TiCoNi2H (titanium cobalt nickel hydride) (P4/mmm, tetragonal) was studied in r2SCAN, where its mass per unit volume equals 7.94 g/cc, its atomization energy per atom equals 4.47 eV atom⁻¹ and its total density of states (TDOS) at E_F equals 0.094 per eV per atom.
Within r2SCAN, ordered Ta0.75Nb0.25Tc(321) surface (Im-3m, cubic) is found to have a surface energy γ of 3.38 J/m².